When C7H3F2As [P21/m] is calculated with rVV10, the G_Hill is 3.28 GPa, the VRH-averaged elastic modulus E is 8.85 GPa and the ν (Hill average) is 0.350.
When intermetallic Zn6IrPt [P4/mmm] is calculated with TM, the electronic density of states near the Fermi level (within about 0.2 eV) is 0.280 states/eV per atom.
When NpPt [Cmcm] is calculated with PET-OMat-S (machine-learned potential) (remark: without LO-TO splitting), the top zone-centre optical mode is 119 cm^-1.
We ran MS2 on GeSc2S4 [Cmme] (remark: doubtful: it includes the strain energy of another functional's geometry) and found that its energy relative to the ordered I-4m2 structure is 7.806 meV atom⁻¹.